crystal & symmetry & case & theory & remark & result \\
\hline
Ru/Si-terminated CsCl-structured RuSi(110) with adsorbed cyclo[CH(SiI2)CHCHCHCH] & - & - & optB88-vdW//rev-vdW-DF2 & the same calculation in rev-vdW-DF2 missed its lab check & formation energy referenced to gas-phase HI, SiH4, CH4 and H2 1.90 eV \\
the gas-phase ligand exchange SiHCl3 + AlH3 → SiH2Cl2 + AlH2Cl & - & - & PW6B95-D3(BJ)//ωB97X-D3(BJ) & not checked against measurements & enthalpy of the singlet transition state relative to the separated reactants at 298 K -5.6 kJ mol⁻¹ \\
interstitial H at the Σ7 (321)[-111] symmetric tilt grain boundary in CsCl-type NiAl & - & 1 solute atom per 0.92 nm² & RPBE & not checked against measurements & lowest segregation energy relative to an interstitial site in bulk NiAl (negative = favored) -0.47 eV \\
the reaction Ta(CH3)3Cl2* + AlH3* → Ta(CH3)3Cl* + AlH3Cl* on Al-terminated Al3Ta(110) & - & - & r²SCAN+rVV10//rev-vdW-DF2 & the same calculation in rev-vdW-DF2 missed its lab check; an adsorbed state has a lower form, perhaps behind a barrier; a lower path, on which other bonds change too, may exist & ETS − EIS, with the reactants adsorbed separately as the initial state 1.07 eV \\
bare Ru(0001) & - & reaction Si(nPr)(OMe)3 → Si(nPr)(OMe)2* + OMe* (Si(nPr)(OMe)3 = trimethoxy(propyl)silane), 1.01 nm² cell & optB88-vdW//r²SCAN+rVV10 & not checked against measurements & reaction energy with the products still adsorbed and the surface annealed, referenced to the separated reactants -1.95 eV \\
gaseous WOF3(OMe2) & - & name: (dimethyl ether)trifluorooxotungsten & ωB97M-V//ωB97X-D3(BJ) & not checked against measurements; a ground state's spin is unsure & EA_ad (anion is a loosely bound fragment complex) 1.43 eV \\
dissociative attachment process e + GeF3Cl → F + GeF2Cl⁻ in the gas phase & - & - & ωB97M-V//ωB97X-D3(BJ) & not checked against measurements & thermochemical onset at 0 K 1.32 eV \\
3C-SiC & F-43m & O(C), q = +2, n_def = 1 × 10²⁰ cm⁻³, no scattering by free carriers & PBEsol (partly with r²SCAN force constants) + T-matrix and Boltzmann transport & the same calculation in r2SCAN missed its lab check on dopants that give free carriers; the defect's scattering is probably a little low; may not be converged in the phonon mesh & κL (300 K, defect IFC perturbation only) 272 W m-1 K-1 \\
single Ru adatom on the Cu(100) surface alloy with 25 at.% Al in the outermost layer & - & - & transition-state theory on r²SCAN+rVV10 & not checked against measurements; the added element's arrangement is assumed & per-path rate constant for hopping in the lowest-barrier direction at 25 °C 0.016 s⁻¹; per-path rate constant for hopping in the lowest-barrier direction at 100 °C 12 s⁻¹; per-path rate constant for hopping in the lowest-barrier direction at 250 °C 23000 s⁻¹; per-path rate constant for hopping in the lowest-barrier direction at 400 °C 1.5e+06 s⁻¹ \\
free-standing (100) slab of nonpolar orthorhombic (Pbcn) ZrO2 with 8 cation layers & - & 5.0 x 5.6 x 5.2 Å reference cell for hkl, uncovered surfaces & r²SCAN on r²SCAN+rVV10 geometries & not checked against measurements; the Pbcn crystal isn't quite a minimum; it may have no barrier to the lower form; only metastable & E_surf (mean of both faces) 1.94 J m-2; energy with respect to the bulk monoclinic (P21/c) phase 567.3 meV per cation; abs. face-to-face vacuum-level offset 0.00 eV \\
HfF4/a-Si3N4 (4.3 NH2 nm⁻², 4.3 NH nm⁻²) & - & non-dissociative adsorption, θ = 0.86 nm⁻² & HSE06-D3//r²SCAN+rVV10 & not checked against measurements; one small patch, and a learned potential made the glass; the surface is metastable, as it has a lower form & adsorption energy, defined as E(adsorbate/surface) − E(surface) − E(free adsorbate) -2.20 eV \\
pristine (0001) face of the α polymorph of Al2O3 & - & ordered monolayer of the thiol C12H10S (R-SH → RS* + H*, R = biphenyl-4-yl, H* on a surface anion), molecules packed at 2.56 per nm², 1 to a cell & rev-vdW-DF2 & not checked against measurements & per-molecule reaction energy ΔEr (from the uncoated surface and gaseous reactant, ΔEr < 0 favorable) -1.88 eV; energy change per unit area on reaction of the gas with the uncoated surface (negative if energy is released) -4.8 eV/nm² \\
InGaZnO4 in the amorphous state & - & O atom (of a hydroxyl; neighbours Ga at 1.89 Å (which has 4 O), Zn at 2.03 Å (4 O); H at 0.984 Å; 0.98 Å from the defect) at interstitial H (charge +1; as a hydroxyl; nearest metals Ga at 2.3 Å, Ga at 2.4 Å, Zn at 2.6 Å, Zn at 2.6 Å and Ga at 2.9 Å), smeared by 1 eV, energy axis anchored to the peak position measured for ZnO & r²SCAN with a full core hole & not checked against measurements; a learned potential made the glass & O K-edge XAS peak cross-section (1st of 2 peaks) 1.28 Mb; O K-edge absorption cross section at the 2nd of 2 peaks 1.29 Mb \\
Co on N's site in free-standing monolayer h-BN & - & - & HSE06 & - & q at EF = E_VBM + Eg/2 0.00 e; maximum stable charge state 1 e; most negative stable charge state -1 e \\
Pt & Fm-3m & substitutional Sc on the Pt site at the (111) intrinsic stacking fault & r²SCAN & - & QTAIM charge of Sc in the site adjacent to the fault plane 1.71 e; nearest-neighbour distance of Sc at the site closest to the fault plane 2.779 Å; Bader charge of Sc far from the fault 1.70 e; dNN(Sc) far from the fault 2.772 Å; V_rel (far from the fault) 2.0 Å3 \\
P at the Cu/TaN coincidence phase boundary, (111) plane of Cu against the N-terminated (0001) plane of WC-type TaN & - & one solute per 0.66 nm² of interface, lattice-matched at 4:3 surface cells with a 30° twist, mismatch strain of -0.6% and -0.6% taken up by TaN & RPBE & the same calculation in r2SCAN missed its lab check; an idealized interface, with no sites tried inside the TaN; the fracture surfaces are metastable & effect of solute on work of separation, per solute atom, Rice-Wang (positive = cohesion-enhancing, negative = embrittling), Cu-side fracture surface carrying the solute -0.38 eV \\